{"compound": "RbMoTeO6", "space_group": "P312", "method": "TM", "remark": "doubtful: it includes the strain energy of another functional's geometry", "ΔHf [eV per atom]": -1.63}
{"compound": "rhombohedral ordered Zr0.375Ti0.625N", "space_group": "No. 166", "method": "r²SCAN", "ΔHf [eV per atom]": -1.90}
{"compound": "tetragonal Rb4Mg4BiAs3", "space_group": "No. 107", "method": "optB88-vdW", "remark": "doubtful: it includes the strain energy of another functional's geometry", "ΔHf [eV per atom]": -0.76}
{"compound": "tetragonal La4Sb3Bi", "space_group": "No. 139", "method": "MACE-MPA-0 (machine-learned potential)", "ΔHf [eV per atom]": -1.23}
{"compound": "TaCo4Al5", "space_group": "P4/mmm", "method": "PET-OMat-S (machine-learned potential)", "ΔHf [eV per atom]": -0.53}
{"compound": "La3GeS2", "space_group": "Immm", "method": "HSE", "remark": "doubtful: it includes the strain energy of another functional's geometry", "ΔHf [eV per atom]": -1.95}
{"compound": "MnNi3Sn8", "space_group": "P422", "method": "GGA-PBEsol", "ΔHf [eV per atom]": -0.15}
{"compound": "trigonal Cd5HgSe6", "space_group": "No. 157", "method": "r²SCAN", "ΔHf [eV per atom]": -0.66}
{"compound": "orthorhombic ScZrTiNbC4", "space_group": "No. 74", "method": "HSE", "ΔHf [eV per atom]": -0.81}
{"compound": "tetragonal Ti2Co2Cu", "space_group": "No. 127", "method": "r2SCAN+rVV10", "remark": "doubtful: it includes the strain energy of another functional's geometry", "ΔHf [eV per atom]": -0.15}
{"compound": "orthorhombic InAl2P2Sb", "space_group": "No. 44", "method": "GGA-PBEsol", "ΔHf [eV per atom]": -0.28}
{"compound": "tetragonal Y5InTe4", "space_group": "No. 87", "method": "optB86b-vdW", "remark": "doubtful: it includes the strain energy of another functional's geometry", "ΔHf [eV per atom]": -1.23}
{"compound": "CaCu2GaGe", "space_group": "Imm2", "method": "MACE-MPA-0 (machine-learned potential)", "ΔHf [eV per atom]": -0.33}
{"compound": "Pb5S3Se2", "space_group": "I4/mmm", "method": "rev-vdW-DF2", "remark": "doubtful: it includes the strain energy of another functional's geometry", "ΔHf [eV per atom]": -0.66}
{"compound": "triclinic LaY3Cu4S4Te4", "space_group": "No. 1", "method": "HSE", "ΔHf [eV per atom]": -1.42}
{"compound": "orthorhombic Ta11W", "space_group": "No. 65", "method": "PET-OMat-S (machine-learned potential)", "ΔHf [eV per atom]": -0.01}